Calculated properties

1. LaMgNi2Ga2 (P-3m1), at 9 GPa: PBEsol+DMFT largest screened d-shell local moment in the paramagnetic phase 0.039 μ_B, max. d-shell μ_inst 0.958 μ_B, quasiparticle mass renormalization 1.119
2. CoO (Cmc21): PBEsol+DMFT largest screened d-shell local moment in the paramagnetic phase 2.811 μ_B, max. d-shell μ_inst 2.845 μ_B